Mo3Mn in P4/mmm, (103) surface / r²SCAN / work function 4.31 eV